Computed values

OH-terminated amorphous SiO2 (4.1 OH nm⁻²), reaction (O)2Si(SiCl3)Cl* + H2O → (O)2Si(SiCl3)(OH)* + HCl (co-reactant's ligand exchange; following O-H* + Si2Cl6 → O-Si(SiCl3)Cl2* + HCl and then O-H* + O-Si(SiCl3)Cl2* → (O)2Si(SiCl3)Cl* + HCl; the grafted Si is bonded to two O of the surface; SiCl3 = trichlorosilyl), 1.45 nm² cell by HSE06-D3(BJ)//r2SCAN+rVV10 with a ωB97M-V cluster correction (remark: not checked against measurements; one patch of a glass that a learned potential made) => adsorption energy before reaction (negative if bound) -0.51 eV, reaction energy (from the separated reactants to the separated products) -0.06 eV, reaction energy (from the separated reactants to the adsorbed products, before desorption) -0.44 eV, desorption energy of the gaseous product 0.38 eV